First-principles data

We ran r2SCAN with HSE06's shift on amorphous Sn38In30Zr25W7 oxide (remark: a learned potential made the glass) and found that its calculated band gap energy by the Tauc method is 3.56 eV and its refractive index at a wavelength of 633 nm is 2.099.
We ran r2SCAN with HSE06's shift on a-GeTeSe (atomic ratio Ge:Te:Se = 32:10:58) (remark: a learned potential made the glass; this method failed a lab check: Tauc gap, between like materials) and found that its calculated band gap energy by the Tauc method is 1.32 eV.
When amorphous Al46Si42Ca12 oxynitride with 17% N is calculated with r2SCAN with HSE06's shift (remark: a learned potential made the glass), the calculated band gap energy by the Tauc method is 5.69 eV and the refractive index at a wavelength of 633 nm is 1.682.
When a-GeTeS (atomic ratio Ge:Te:S = 49:24:27) is calculated with r2SCAN with HSE06's shift (remark: a learned potential made the glass; this method failed a lab check: Tauc gap, between like materials), the calculated band gap energy by the Tauc method is 0.644 eV.
When a-SnSeS (atomic ratio Sn:Se:S = 8:71:21) is calculated with r2SCAN with HSE06's shift (remark: a learned potential made the glass; this method failed a lab check: Tauc gap, between like materials), the calculated band gap energy by the Tauc method is 1.44 eV.
When a-Ti–Te–O (4.3 at.% Ti, 29 at.% Te and 66.7 at.% O) is calculated with r2SCAN with HSE06's shift (remark: a learned potential made the glass), the calculated band gap energy by the Tauc method is 3.59 eV and the refractive index at a wavelength of 633 nm is 2.227.
We ran r2SCAN with HSE06's shift on amorphous Si60B22Al18 oxynitride with 41% N (remark: a learned potential made the glass) and found that its calculated band gap energy by the Tauc method is 5.22 eV and its refractive index at a wavelength of 633 nm is 1.694.
We ran r2SCAN with HSE06's shift on amorphous Hf55Zr34Ta11 oxide (remark: a learned potential made the glass) and found that its calculated band gap energy by the Tauc method is 5.15 eV and its refractive index at a wavelength of 633 nm is 2.126.
We ran r2SCAN with HSE06's shift on a-Ti–Ge–Al–Te–O (8.4 at.% Ti, 4.4 at.% Ge, 1.7 at.% Al, 19.2 at.% Te and 66.4 at.% O) (remark: a learned potential made the glass) and found that its calculated band gap energy by the Tauc method is 3.70 eV and its refractive index at a wavelength of 633 nm is 2.133.
We ran r2SCAN with HSE06's shift on a-GeAsTe (atomic ratio Ge:As:Te = 23:15:62) (remark: a learned potential made the glass; this method failed a lab check: Tauc gap, between like materials) and found that its calculated band gap energy by the Tauc method is 0.646 eV.
We ran r2SCAN with HSE06's shift on a-GeS (atomic ratio Ge:S = 37:63) (remark: a learned potential made the glass; this method failed a lab check: Tauc gap, between like materials) and found that its calculated band gap energy by the Tauc method is 2.31 eV.
When a-GeSeS (atomic ratio Ge:Se:S = 48:5:47) is calculated with r2SCAN with HSE06's shift (remark: a learned potential made the glass; this method failed a lab check: Tauc gap, between like materials), the calculated band gap energy by the Tauc method is 1.05 eV.